When La<sub>3</sub>Ni<sub>2</sub>TaO<sub>9</sub> (space group P2<sub>1</sub>/c, monoclinic) is calculated with r²SCAN+U, the largest atom-resolved magnetic moment is 1.67 μ_B, the μ_0M_s is 0.00 T and the energy gain of the FM state over the most stable alternative spin configuration is -59 meV per magnetic atom.
We ran a learned potential, quasi-harmonic to first order, on a structure that the potential relaxed and DFT didn't on BN (space group Amm2, orthorhombic) and found that its thermal expansion coefficient along the c axis at 300 K from a machine-learned potential is 2.4 10⁻⁶/K. In the lab, BN (hexagonal, P63/mmc) shows a linear thermal expansion coefficient of 41.5 10⁻⁶/K (along c).
We ran r²SCAN+rVV10 on (NO)(B<sub>2</sub>F<sub>7</sub>) (space group P1, triclinic) and found that its ΔE<sub>f</sub> is -2.41 eV/atom.
We ran r2SCAN on B20 CoGe (space group P213) and found that its calculated density is 9.05 g/cc, its decomposition energy ΔE<sub>d</sub> (compound minus competing phases) is 84 meV/atom, its atomization energy per atom is 4.32 eV/atom and its electronic density of states at the Fermi level N(E<sub>F</sub>) is 0.25 per eV per atom. Experiment gives CoGe (Ni3Sn4 type, C2/m) a density of 8.24 g/cm³ (pycnometric).